## vitreous Sc₂O₃, reaction Sc-O + HF → Sc-F + H-O of one molecule with one Sc-O bond, at one 2.18 Å bond picked for a low transition state, with the attacked Sc bonded to 7 O, and the leaving O to 4 Sc at angles of 98°, 104° and 143° to the bond, before the molecule comes
r²SCAN+rVV10 results
remark: a learned potential made the glass
Bader charge of the attacked Sc: 2.09 e
Bader charge of the leaving O: -1.37 e